Computed values

r2SCAN+rVV10 gives the reaction HfCp(NMe2)3 → Hf(C5H5)(NMe2)2* + NMe2* (HfCp(NMe2)3 = (cyclopentadienyl)tris(dimethylamido)hafnium) on amorphous MoO3 with 4.1 OH per nm² (a model of molybdenum's native oxide) (1.46 nm² cell) (remark: one patch of a glass that a learned potential made) a partial charge of the reacting O atom at the transition state from Bader analysis of -1.02 e, a partial charge of the reacting Mo atom at the transition state from Bader analysis of 2.70 e, a partial charge of the reacting Hf atom at the transition state from Bader analysis of 2.39 e and a partial charge of the reacting N atom at the transition state from Bader analysis of -1.16 e.
r2SCAN+rVV10 gives the reaction O-H* + ZnEt2 → O-ZnEt* + C2H6 (ZnEt2 = diethylzinc) at a full inhibitor layer of (dimethylamino)trimethylsilane (bound by SiMe3(NMe2) + H* → SiC3H9* + C2H7N; 2.8 per nm²), less one molecule per cell, on amorphous SiO2 with 4.1 OH/nm² (1.45 nm² cell) (remark: one patch of a glass that a learned potential made; the slab has a lower form) a partial charge of the reacting O atom at the transition state from Bader analysis of -1.49 e, a partial charge of the reacting H atom at the transition state from Bader analysis of 0.46 e, a partial charge of the reacting Zn atom at the transition state from Bader analysis of 0.95 e and a partial charge of the reacting C atom at the transition state from Bader analysis of -0.41 e.
r2SCAN+rVV10 predicts that the reaction SiMe3(NMe2) → SiMe3* + NMe2* (dissociative adsorption) on clean a-Al2O3 slab (1.11 nm² cell) (remark: one patch of a glass that a learned potential made; charges from the smooth valence density) has a Bader charge Q_B (reacting O, TS) of -1.65 e, a Bader charge Q_B (reacting Al, TS) of 2.46 e, a Bader charge Q_B (reacting Si, TS) of 2.87 e and a Bader charge Q_B (reacting N, TS) of -1.52 e.
r2SCAN+rVV10 gives the etch step *RuO + *O → RuO2(g) (the Ru is an adatom, and takes O from the terrace) on (0001) surface of ruthenium carrying 4.0 O per nm² on the terrace (1.01 nm² cell) a TS Bader partial charge on the reacting O atom of -0.94 e.
r2SCAN+rVV10 predicts that the reaction [C4H10O3P]H* + MoCl5 → [C4H10O3P]MoCl4* + HCl at a full inhibitor layer of butylphosphonic acid (bound by BuPO3H2 + OH* → PC4H10O3* + H2O; 4.5 per nm²), less one molecule per cell, on hydroxylated m-ZrO2(-111) with 4.5 bridging OH/nm² (1.33 nm² cell) (remark: an unconfirmed saddle; the reference layer relaxed to a lower form) has a partial charge of the reacting O atom at the transition state from Bader analysis of -1.35 e, a partial charge of the reacting H atom at the transition state from Bader analysis of 0.51 e, a partial charge of the reacting Mo atom at the transition state from Bader analysis of 2.16 e and a partial charge of the reacting Cl atom at the transition state from Bader analysis of -0.46 e.
r2SCAN+rVV10 predicts that the reaction O-H* + O-SiH3* → (O)2SiH2* + H2 (later ligand exchange; following O-H* + SiH3(NiPr2) → O-SiH3* + HNiPr2; the grafted Si is bonded to one O of the surface) on amorphous InGaZnO4 with 6.9 OH per nm² (1.16 nm² cell) (remark: one patch of a glass that a learned potential made) has a QTAIM (Bader) charge of the reacting O atom at the transition state of -1.43 e and a QTAIM (Bader) charge of the reacting Si atom at the transition state of 3.01 e.
r2SCAN+rVV10 predicts that the reaction Mo(CO)5* + H2 → Mo(CO)5(H2) (which leaves the surface) on TiN(111), with a full layer of O in the places of the next N, and H on one O in three, carrying the product of Mo(CO)6 → Mo(CO)5* + CO (0.93 nm² cell) (remark: the precursor's own reaction is doubtful) has a partial charge of the reacting O atom at the transition state from Bader analysis of -1.25 e and a partial charge of the reacting Mo atom at the transition state from Bader analysis of 1.39 e.
r2SCAN+rVV10 gives the reaction O-H* + hexyne → O-(hexyne·H)* (hexyne = 3-hexyne) on β-Si3N4(0001) surface terminated with 6.0 OH nm⁻² and 6.0 NH nm⁻² (1.50 nm² cell) (remark: the slab has a lower form) a partial charge of the reacting O atom at the transition state from Bader analysis of -1.51 e and a partial charge of the reacting H atom at the transition state from Bader analysis of 0.34 e.
r2SCAN+rVV10 gives the reaction O-H* + Mo(NtBu)2(NMe2)2 → O-Mo(NtBu)2(NMe2)* + HNMe2 (Mo(NtBu)2(NMe2)2 = bis(tert-butylimido)bis(dimethylamido)molybdenum) on amorphous TiO2 with 4.1 OH/nm² (1.46 nm² cell) (remark: one patch of a glass that a learned potential made) a partial charge of the reacting O atom at the transition state from Bader analysis of -1.26 e, a partial charge of the reacting H atom at the transition state from Bader analysis of 0.58 e, a partial charge of the reacting Mo atom at the transition state from Bader analysis of 2.30 e and a partial charge of the reacting N atom at the transition state from Bader analysis of -1.16 e.
r2SCAN+rVV10 predicts that the reaction O-H* + AlMe2(OiPr) → O-AlMe(OiPr)* + CH4 (first ligand exchange) on hexagonal La2O3(0001) hydroxylated to 10.0 OH/nm² (1.20 nm² cell) has a QTAIM (Bader) charge of the reacting O atom at the transition state of -1.46 e, a QTAIM (Bader) charge of the reacting H atom at the transition state of 0.52 e, a QTAIM (Bader) charge of the reacting Al atom at the transition state of 2.51 e and a QTAIM (Bader) charge of the reacting C atom at the transition state of -0.52 e.
r2SCAN+rVV10 gives the reaction O-H* + MoOF4 → O-MoOF3* + HF on Cu2O(100) with 5.6 bridging OH per nm² (a model of copper's native oxide) (1.43 nm² cell) a partial charge of the reacting O atom at the transition state from Bader analysis of -1.20 e, a partial charge of the reacting H atom at the transition state from Bader analysis of 0.71 e, a partial charge of the reacting Mo atom at the transition state from Bader analysis of 2.61 e and a partial charge of the reacting F atom at the transition state from Bader analysis of -0.77 e.
r2SCAN+rVV10 gives the reaction Ru(dmbd)(CO)2* + H2 → Ru(dmbd)(CO)2(H2) (which leaves the surface) on OH-terminated amorphous HfO2 (6.7 groups/nm²) bearing Ru(dmbd)(CO)2* formed from Ru(dmbd)(CO)3 by CO elimination (1.19 nm² cell) (remark: one patch of a glass that a learned potential made; the precursor's own reaction is doubtful; the reference surface relaxed to a lower form; the saddle may be that of another motion) a partial charge of the reacting O atom at the transition state from Bader analysis of -1.34 e and a partial charge of the reacting Ru atom at the transition state from Bader analysis of 0.77 e.
r2SCAN+rVV10 gives the reaction OH* + aniline → NHPh* + H2O (surface group's replacement) on hydroxylated MgO(111) with 13.1 μ-OH per nm² (0.91 nm² cell) a QTAIM (Bader) charge of the reacting O atom at the transition state of -1.41 e, a QTAIM (Bader) charge of the reacting N atom at the transition state of -1.33 e and a QTAIM (Bader) charge of the reacting H atom at the transition state of 0.58 e.
r2SCAN+rVV10 predicts that the reaction MoO2Cl2 → MoOCl2* + O* at a full inhibitor layer of thiophene (bound by thiophene → C4H4S*; 2.6 per nm²) on clean molybdenum (110) surface (1.54 nm² cell) has a partial charge of the reacting O atom at the transition state from Bader analysis of -1.13 e.
r2SCAN+rVV10 predicts that the reaction C4H9S* → C4H8 + S* + H* at a full inhibitor layer of butanethiol (bound by BuSH + OH* → C4H9S* + H2O; 3.1 per nm²) on amorphous Ta2O5 with 4.7 OH/nm² (1.27 nm² cell) (remark: one patch of a glass that a learned potential made; the slab has a lower form) has a partial charge of the reacting O atom at the transition state from Bader analysis of -1.21 e, a partial charge of the reacting S atom at the transition state from Bader analysis of -0.80 e and a partial charge of the reacting H atom at the transition state from Bader analysis of 0.43 e.
r2SCAN+rVV10 predicts that the reaction O-H* + Ru(EtCp)(NC4H4) → O-Ru(EtCp)* + pyrrole (Ru(EtCp)(NC4H4) = (ethylcyclopentadienyl)(pyrrolyl)ruthenium) on amorphous WO3 with 4.1 OH per nm² (a model of tungsten's native oxide) (1.46 nm² cell) (remark: one patch of a glass that a learned potential made) has a partial charge of the reacting O atom at the transition state from Bader analysis of -0.94 e, a partial charge of the reacting H atom at the transition state from Bader analysis of 0.54 e, a partial charge of the reacting Ru atom at the transition state from Bader analysis of 0.77 e and a partial charge of the reacting N atom at the transition state from Bader analysis of -1.30 e.